First-principles data

According to r2SCAN+rVV10, the band of the Ge-H stretch of GeH bonded to Ge and two Si (one mode per cell) at the reacting site after the step GeH4(g) → GeH3* + H* (at two bonded surface atoms (bare Ge and bare Ge)) on otherwise H-terminated Si(110) (lateral cell size 1.3 nm²) (remark: the product may have lower forms) has a harmonic frequency of 2056 cm-1, a ν_anh (Morse estimate) of 1975 cm-1 and a harmonic wavenumber ν̃ of the deuterated analogue (D instead of H) of 1463 cm-1.

At the rev-vdW-DF2 level, the band of the bend of OH bonded to Si (the higher in wavenumber of 2 such; one mode per cell) at the reacting site after the step Ge-O-H* + Hf(NMe2)4 → Ge-O-Hf(NMe2)3* + HNMe2 (earlier: GeCl4 binds at O-H and loses Cl as HCl, then H2O replaces the grafted group's Cl with OH, releasing HCl (three times)) on hydroxylated α-cristobalite SiO2(101) (single silanols, 4.9 OH/nm²) (lateral cell size 1.6 nm²) (remark: such values missed their lab check in r2SCAN+rVV10; the product may have lower forms) shows a harmonic frequency of 1099 cm-1.

According to DFT (PBEsol), the band of the bend of OH bonded to Ga and In (mixed with the antisymmetric deformation of SiH3 bonded to O; umbrella of SiH3 bonded to O; the higher in wavenumber of 2 such; one mode per cell) at the reacting site after the step O-H* + SiH3(NiPr2) → O-SiH3* + HNiPr2 on amorphous InGaZnO4 with 6.9 OH per nm² (1.2 nm² cell) (remark: such values missed their lab check in r2SCAN+rVV10; one small patch, and a learned potential made the glass; the product may have lower forms) has a harmonic frequency of 969 cm-1.

At the r2SCAN+rVV10 level, a gain peak (mostly the O-H stretch of hydrogen-bonded OH bonded to two Hf; the lower in wavenumber of 2 such) in the infrared difference spectrum (after less before, reacting groups only, field normal to the surface, 20 cm-1 line width) of the step O-H* + O-Hf(OH)3* → (O)2Hf(OH)2* + H2O (earlier: HfCl4 binds at O-H and loses Cl as HCl, then H2O replaces the grafted group's Cl with OH, releasing HCl (three times)) on hydroxylated (-111)-oriented monoclinic HfO2 surface with 2.3 × 10¹⁴ terminal and 2.3 × 10¹⁴ bridging OH per cm² (lateral cell size 1.3 nm²) (remark: such values missed their lab check in r2SCAN+rVV10; the product may have lower forms) shows a harmonic frequency of 3121 cm-1.